Calculated properties

Compound, Case, Functional, Remark, Transition-state C–H bond length for the bond being broken [Å], TS imaginary mode frequency with a frozen slab (absolute value) [1/cm], Transition-state net Bader charge of the adsorbate [e], ZPE(TS) − ZPE(reactant state) [eV]
reaction Ru(CH2CHCH2)2(cod)* → Ru(cyclo[CCH2CH2CHCHCH2CH2CH])(CH2CHCH2)2* + H* on Ru(0001) precovered with 7.5 O per nm², "1.59 nm² cell, cod: 1,5-cyclooctadiene", rev-vdW-DF2, "the barrier may be too high, as the path starts above the reactants' lowest state", 1.76, 828, 0.11, -0.23
bond-breaking step CH₃CH₂OH* → CH₂CH₂OH* + hydrogen adatom on rhodium (111) with a preadsorbed PF₃ density of 3.0 nm⁻², lateral cell area: 1.01 nm², rev-vdW-DF2, -, 1.52, 892, 0.07, -0.16